First-principles data

SrAuAs (11-20) [P6<sub>3</sub>/mmc, No. 194], d<sub>slab</sub> = 11.1 Å
functional: HISS
ionization energy: 4.0 eV

1T-TiS<sub>2</sub>, Pd at the Ti position, site fraction 1/9
functional: HSE06
calculated widest gap near the Fermi level: 0.744 eV
calculated gap between filled and empty levels: 0.744 eV
measured: undoped TiS2 (C6, P-3m1): optical gap 0.7 eV (298 K, Ti1+xS2, x near 0)

Co3PtNi2, (100) film, about 11 Å thick (on the ordered crystal's own axes), with Pd for the outermost Ni
functional: HSE06
remark: doubtful: the cells may be in different spin or electronic states, so their differences needn't come from the stated change
work function: 4.3 eV

LaNiAs<sub>2</sub> (1 0 0) [P4/nmm, No. 129], d<sub>slab</sub> = 4.0 Å
functional: HSE06
remark: doubtful: it includes the strain energy of another functional's geometry
surface energy: 0.8 J/m2

La<sub>4</sub>GaSn<sub>3</sub> [Pmm2, No. 25], Zn at the Ga position, site fraction 1/4
functional: GGA-PBEsol
substitution energy: 0.8 eV

TiNb3 [Fm-3m], (110) surface, 4.6 Å film
functional: r2SCAN+SOC
work function: 4.4 eV

Ag<sub>3</sub>NO<sub>3</sub>Se [R3c, No. 161], Br at the Se position, site fraction 1/4
functional: SCAN+rVV10
remark: doubtful: it includes the strain energy of another functional's geometry
substitution energy: 4.6 eV

FePd3 [R-3m], (11-20) surface, 4.1 Å film
functional: r2SCAN+rVV10
surface energy: 2.1 J/m2

La<sub>8</sub>As<sub>3</sub>PS<sub>4</sub> [R-3m, No. 166], Se at the S position (site 2 of 2), site fraction 1/8
functional: GGA-PBEsol
substitution energy: 0.4 eV

SrBi<sub>2</sub>S<sub>4</sub> [R-3m, No. 166], Pb at the Bi position, site fraction 1/8
functional: rVV10
remark: doubtful: the moment doesn't fit the electron count, so bands are partly filled on this k-mesh
calculated widest gap near the Fermi level: 0.799 eV
calculated gap between filled and empty levels: 0.000 eV

W<sub>2</sub>MoGe<sub>2</sub>Si<sub>4</sub> (1 1 0) [I4mm, No. 107], d<sub>slab</sub> = 9.1 Å
functional: rMS-RPBEl
remark: doubtful: it includes the strain energy of another functional's geometry
surface energy: 2.2 J/m2

CsClF<sub>2</sub> [C2/m, No. 12]
functional: GGA-PBEsol
bulk modulus: 11 GPa

Ag<sub>3</sub>Cu<sub>3</sub>Al [R3m, No. 160]
functional: r²SCAN
density of states within about 0.4 eV of the Fermi level: 0.267 states/eV per atom

beta-InSe [P63/mmc], B substituting for Se, 1 in 16
functional: r2SCAN+rVV10
net spin moment of the cell: 1 μB
largest spin moment on one atom: 0.296 μB

La<sub>3</sub>Pt<sub>4</sub>Ga<sub>4</sub> [Immm, No. 71]
functional: GGA-PBEsol
volume: 21 Å³/atom

KAgF<sub>3</sub> (1 0 0) [Pnma, No. 62], d<sub>slab</sub> = 6.2 Å
functional: GGA-PBEsol
density of states within about 0.2 eV of the Fermi level: 0.196 states/eV per atom

NbSn<sub>5</sub> [Pmma, No. 51], Ta at the Nb position, site fraction 1/4
functional: BLYP
density of states within about 0.4 eV of the Fermi level: 0.475 states/eV per atom

Cd<sub>4</sub>HgS<sub>4</sub>Te [Cm, No. 8]
functional: Stillinger-Weber (force field)
shear modulus (Hill average): 32.45 GPa
Young's modulus (Hill average): 81.97 GPa
Poisson's ratio (Hill average): 0.263
longitudinal speed of sound in a polycrystal: 4.213 km/s
transverse speed of sound in a polycrystal: 2.389 km/s
elastic Debye temperature: 265.4 K

La<sub>2</sub>Pt<sub>8</sub>P [Cm, No. 8], neutral vacant La site, 33 atoms per supercell, pure elements as reference
functional: GGA-PBEsol
formation energy: 5.8 eV

BiTaO<sub>4</sub> [Pnc2, No. 30], neutral vacant O site (3-fold site), 24 atoms per supercell, pure elements as reference
functional: GGA-PBEsol
formation energy: 4.5 eV

GeSi<sub>4</sub>C [Imm2, No. 44], neutral vacant C site, 30-atom host supercell
functional: GFN1-xTB (tight binding)
density of states within about 0.4 eV of the Fermi level: 0.224 states/eV per atom

Co3Al [Fm-3m], (110) surface, 7.9 Å film
functional: r²SCAN
work function: 5.0 eV

alpha-SrGeP<sub>2</sub>O<sub>8</sub>, Si at the P position, site fraction 1/8
functional: DD-RSH-CAM
calculated gap between filled and empty levels: 5.617 eV
net spin moment of the cell: 1 μB
largest spin moment on one atom: 0.773 μB

Ca<sub>2</sub>HgO<sub>3</sub> [Immm, No. 71]
functional: HSE06
calculated band gap: 1.8 eV